Simulation summary

Within PBEsol, Sb_Bi in RbLi2BiCl6 (space group R-3) (1 out of 4) is found to have a substitution energy E_sub of 0.55 eV.
a (100)-oriented Rh3Cu7 surface (space group C2/m) (film thickness 12.9 Å) was studied in PBEsol, where its γ_surf equals 2.42 J m-2.
Mn4Fe2Pt2PdNi (space group I4mm) was studied in PET-OMat-S (machine-learned potential), where its isotropic shear modulus μ (Hill approximation) equals 49.51 GPa, its isotropic Young's modulus in the Voigt–Reuss–Hill (VRH) scheme equals 131.7 GPa, its max. Γ phonon freq. (computed cell) equals 275.5 1/cm, its Voigt-Reuss-Hill Poisson ratio ν_VRH equals 0.330, its longitudinal wave velocity of the polycrystalline aggregate equals 4.261 km s⁻¹ and its transverse acoustic velocity v_T in polycrystalline form equals 2.145 km s⁻¹.
Within r2SCAN, Pd4Ni4Pt (space group I4/mmm) is found to have a V/N of 13.2 A^3/atom.
Within r2SCAN0, AZTS (space group I-42m) is found to have a theoretical band gap of 2.38 eV.
W_V in VCoSi (space group P63mc) (1 out of 12) was studied in PBEsol, where its substitution energy E_sub equals 0.76 eV.
V5B2P (space group I4/mcm) was studied in HSE06, where its density of states within about 0.4 eV of the Fermi energy equals 0.236 states/eV per atom.
Within LDA, ZnMoN2 (space group P63/mmc) (remark: doubtful: it includes the strain energy of another functional's geometry) is found to have a formation energy from the elements of -0.64 eV/atom.
Within PBEsol, Sb_Sn in Pt9ZnSn2 (space group P4/mmm) (1 out of 8) is found to have a substitution energy E_sub of 0.59 eV.
Within PBEsol, GaB7In4P8As4 (space group Fmm2) is found to have a V/N of 16.8 A^3/atom.
Within r2SCAN, Fe4Co3 (space group R-3m) is found to have a density of states within about 0.2 eV of the Fermi energy of 0.390 states/eV per atom, a spin polarization near E_F of -31.88 % and a maximum atom-resolved spin moment of 3.016 μ_B.
Within PBEsol+DMFT, neutral V_Zn in ZnCr2Te4 (space group Fd-3m) (28-site supercell) is found to have a highest long-lived on-site d-electron moment in the paramagnetic (PM) phase of 3.391 μ_B and a largest instantaneous d-shell moment m_inst of 3.599 μ_B.
Within HSE06, a (110)-oriented HfTiNbPd surface (space group P4mm) (film thickness 11.5 Å) (remark: doubtful: it includes the strain energy of another functional's geometry) is found to have a γ_surf of 2.06 J m-2.
a (10-10)-oriented Mn2Ge surface (space group P-62m) (film thickness 22.3 Å) was studied in PBEsol, where its mean nearest-neighbour (NN) spacing equals 2.433 Å, its slab thickness between the outermost nuclei equals 20.57 Å and its shortest interatomic contact equals 2.354 Å.
TaNbN2 (space group Imm2) was studied in SevenNet-l3i5 (machine-learned potential), where its lowest optical-branch frequency at the BZ center (negative for an imaginary mode) equals 123.9 1/cm.
Within PBEsol, Br substituting for O (5-fold site) in BaAl2O4 (space group P6322) (4.17% Br) is found to have a total spin magnetic moment of the cell of 1 μ_B and a maximum atom-resolved spin moment of 0.028 μ_B.
Cl substituting for S (site 2 of 2) in SeS (space group P212121) (1 in 16) was studied in rVV10, where its total spin magnetic moment of the cell equals 1 μ_B and its maximum atom-resolved spin moment equals 0.289 μ_B.
a (001)-oriented Ir6CoGa5 surface (space group Immm) (film thickness 12.7 Å) was studied in HSE06 (remark: doubtful: it includes the strain energy of another functional's geometry), where its γ_surf equals 1.80 J m-2.
Within HSE06, a (100)-oriented KNa4I5 surface (space group Immm) (film thickness 9.2 Å) is found to have a theoretical band gap of 4.22 eV.
Within LDA, Au substituting for Zn (site 2 of 5) in Ca2Zn7Ga (space group P-4m2) (7.14% Au) is found to have a density of states within about 0.4 eV of the Fermi energy of 0.387 states/eV per atom.
Within PET-OMat-S (machine-learned potential), a neutral N interstitial in Sc3Ni7B2 (space group C2/m) (36-atom cell, from the pure elements) is found to have a defect formation energy of -0.07 eV.
Within PBEsol, neutral V_Zn (site 5 of 5) in Cd3Zn5Se8 (space group Pmm2) (32-site supercell, all Δμ = 0 relative to the elemental phases) is found to have a defect formation energy of 3.32 eV.
Within PBEsol, a (100)-oriented bismuth oxyselenide surface (space group C2/c) (film thickness 12.4 Å) is found to have a theoretical minimum direct band gap of 1.457 eV.
Within r2SCAN, NiCo3 (space group Pm-3m) is found to have a lattice parameter a of 3.497 Å, a density of 9.146 g cm⁻³, a mean nearest-neighbour (NN) spacing of 2.473 Å and an average distance from Ni to its 12 nearest neighbors of 2.473 Å.